Computed values

Task: estimate the ωB97M-V//ωB97X-D3(BJ) result for gaseous Ni(OAc) (name: (acetato)nickel) (remark: a ground state's spin is unsure).
Answer: Ni 4s character of the added electron's orbital in the geometry-optimised anion 73 %, O 2p character of the added electron's orbital in the geometry-optimised anion 6 %, proportion of the added electron's orbital lying outside the occupied shells of the free atoms at the optimized anion geometry 18 % and RMS radius of the excess-electron orbital in the relaxed anion 2.2 Å